When Pm-3m Ti3InN(100) on F-43m AlAs(110) is calculated with r2SCAN+rVV10 (remark: this method failed a lab check: work of separation), the ideal work of separation (W_sep) is 1.96 J/m². When In(101)/YbSi₂(11-21) is calculated with r2SCAN+rVV10, the ideal work of separation (W_sep) is 1.09 J/m² and the smallest cross-interface atomic separation is 2.72 Å. When TeO₂(110)/Ca₄P₂O(101) is calculated with r2SCAN+rVV10, the ideal work of separation (W_sep) is 1.85 J/m², the smallest cross-interface atomic separation is 2.20 Å and the dipole-induced potential shift at the interface is 0.976 eV. When hexagonal YSi₂(10-10)/Co₂AlSi₂(01-11) is calculated with r2SCAN+rVV10, the ideal work of separation (W_sep) is 2.32 J/m², the smallest cross-interface atomic separation is 2.19 Å and the work function difference (YSi₂ minus Co₂AlSi₂) is -0.103 eV. We ran r2SCAN+rVV10 on La₂TiO₅(001)/ZnSe(110) and found that its ideal work of separation (W_sep) is 1.14 J/m², its smallest cross-interface atomic separation is 1.92 Å and its dipole-induced potential shift at the interface is -1.86 eV. When P63mc AlN(11-20) on F-43m SiGe(110) is calculated with r2SCAN+rVV10, the ideal work of separation (W_sep) is 1.93 J/m², the smallest cross-interface atomic separation is 1.79 Å and the dipole-induced potential shift at the interface is -1.22 eV. When Mg(10-11)/MgH₂(110) is calculated with r2SCAN+rVV10 (remark: this method failed a lab check: work of separation), the ideal work of separation (W_sep) is 0.576 J/m². When Cmc21 K2S3(100) on Fm-3m GeTe(110), fit 2 is calculated with r2SCAN+rVV10, the ideal work of separation (W_sep) is 0.484 J/m², the smallest cross-interface atomic separation is 2.54 Å and the dipole-induced potential shift at the interface is -0.956 eV.